First-principles data

Sn guest atoms at the symmetric (10-11)[1-210] tilt boundary of hcp Ru (1.52 solute atoms per nm²) was studied in r²SCAN (remark: this method missed its lab check), where its impurity segregation energy at its preferred segregation site, relative to its preferred site in bulk ruthenium (negative if bound) equals -0.23 eV.